Simulation summary

rev-vdW-DF2 predicts that the H-elimination step cyclo[CCHCHCH(O)CHCH]* → cyclo[CCCHCH(O)CHCH]* + H* on an Ir(100) slab has a length of the breaking C-H bond in the transition state of 1.55 Å, an imaginary frequency of the transition state (magnitude, rigid slab) of 843 cm^-1, a q_Bader(ads) at the TS of -0.75 e and a ZPVE correction to the forward barrier height of -0.15 eV.